DFT results

r2SCAN+rVV10 run on cubic BiTlSe2 (space group #227) finished: formation energy = -0.49 eV/atom
r2SCAN run on monoclinic Ru2SiO6 (space group #4) finished: formation energy = -1.73 eV/atom
r2SCAN+rVV10 run on orthorhombic BiCdNa (space group #62) finished: formation energy = -0.32 eV/atom
r2SCAN+rVV10 run on monoclinic NbCrYO7 (space group #14) finished: formation energy = -2.77 eV/atom
optB88-vdW run on orthorhombic Sb2Te3 (space group #62) finished: formation energy = -0.08 eV/atom; vs observed: Sb2Te3 (rhombohedral, R-3m): formation enthalpy = -56.5 kJ/mol (298 K)
r2SCAN run on Th2BeSi (space group R3m) finished: formation energy = -0.38 eV/atom
r2SCAN run on trigonal Sn2MgBaSe6 (space group #162) finished: formation energy = -1.01 eV/atom
r2SCAN run on Sc3Ge2 (space group Pnma) finished: formation energy = -0.81 eV/atom
r2SCAN run on tetragonal Be3Mn (space group #115) finished: formation energy = -0.15 eV/atom
r2SCAN run on orthorhombic GeTcO4 (space group #65) finished: formation energy = -1.71 eV/atom
r2SCAN run on orthorhombic Ir3Cr2Ti (space group #65) finished: formation energy = -0.50 eV/atom
r2SCAN run on Li2FeTe2 (space group C2/m) finished: formation energy = -0.58 eV/atom